r2SCAN meta-GGA predicts that a neutral Ba vacancy in Ba2Zr6O13 (space group C2/m) (42-atom cell) has a density of states within about 0.4 eV of the Fermi level of 0.105 states/eV per atom. v2-sregTM predicts that the (100) surface of Cs2YbCl4 (space group I4/mmm) (10.6 Å film) (remark: 4f levels left out) has an electron affinity of 1.29 eV.